Task: estimate the DFT (LDA) result for orthorhombic Br3 Cs2 I3 Sn1 (Fmm2, No. 42) (remark: doubtful).
Answer: harmonic mean of the directional hole effective masses 0.817 mₑ

Q: What does DFT-PBE give for MoSi3C4 (P3m1)?
A: The bulk modulus K is 214 GPa.

In the lab, undoped SiC (3C, F-43m) shows a band gap of 2.23 eV (300 K).
Task: estimate the DFT-PBE result for a substitutional Al impurity at the Si site in 3C-silicon carbide (F-43m, No. 216) (1 in 16).
Answer: calculated widest band gap in the vicinity of the Fermi level 1.355 eV and calculated E_gap (HOMO-LUMO) 0.000 eV

Experimentally, undoped ZnO (phase not stated) has a band gap of 3.37 eV (direct, bulk, approximate).
Task: estimate the r2SCAN+rVV10 result for a neutral vacancy on the Zn sublattice in tetragonal zinc oxide (P42/mnm, No. 136) (under +3% of biaxial strain in the (001) plane, 32-atom cell) (remark: doubtful: the moment doesn't fit the electron count, so bands are partly filled on this k-mesh).
Answer: calculated widest band gap in the vicinity of the Fermi level 1.228 eV and calculated E_gap (HOMO-LUMO) 0.000 eV